r2SCAN+rVV10 run on bare W(110) slab, reaction CH3O3S* → CH3O2S* + O* at a full inhibitor layer of methanesulfonic acid (bound by MeSO3H → CH3SO3* + ½ H2; 6.1 per nm²), A = 1.48 nm² per cell (remark: this method missed its lab check on layers' densities and losses; the products may lie far above their lowest places) finished: ΔE_rxn (adsorbed products) = -0.95 eV
CCSD(T)//PBE0-D3(BJ) run on the gas-phase reaction Fe(PF3)3 → Fe(PF3)2 + PF3 (remark: the program warned about an electronic state) finished: ΔH_diss(298 K) of the bond = 168.6 kJ mol⁻¹
PBEsol ΔSCF on r2SCAN geometries run on 4H-SiC, complex of a N-on-C substitution and a P-on-C substitution (N_C–P_C), 4H polytype, charge 0, on the C site with 4 Si at 1.89 Å and the C site with 4 Si at 1.88 to 1.90 Å, atom: N with 4 Si at 1.82 to 1.97 Å, part of the defect (remark: such values missed their lab check) finished: N 1s core-level binding energy shift relative to substitutional N on the C site in charge state +1 = -1.25 eV
RPBE//rev-vdW-DF2 run on Mo(CH3C(O)CC(CH3)O) adsorbed on Mo(110) (remark: the same calculation in rev-vdW-DF2 missed its lab check) finished: formation energy taking Mo(s), CH4(g), H2O(g) and H2(g) as the reference states = 6.04 eV